otherwise clean Si(001)-2×1 with one P atom in the nearest like top site not bonded to the site, reaction GeH3* → GeH2* + H* (decomposition of an adsorbed fragment; the group's H moves to a surface Si atom that is three or more bonds from its site, and its Ge atom bonds to a surface P atom that is two bonds from its site) at the two atoms of one dimer (Si-GeH3 and Si-H), slab model with a 2.36 nm² lateral cell | rev-vdW-DF2//r²SCAN+rVV10 (remark: r2SCAN+rVV10 missed its lab check on barriers; a bare dimer is flat rather than buckled in some state; a spin crossing wasn't calculated; a structure isn't fully relaxed; its electronic state is in doubt) | Ea 0.72 eV | activation energy of the reverse reaction 0.93 eV
TiN(111) terminated by a full O overlayer where the next N plane would sit, with one H per three O, reaction Mo(MeCp)(CO)2(NO) → Mo(MeCp)(CO)(NO)* + CO (Mo(MeCp)(CO)2(NO) = dicarbonyl(methylcyclopentadienyl)(nitrosyl)molybdenum), 0.93 nm² of surface per supercell | r²SCAN+rVV10 (remark: this method missed its lab check on barriers) | transition-state energy relative to the adsorbed state 1.76 eV | transition-state energy relative to the separated reactants 0.84 eV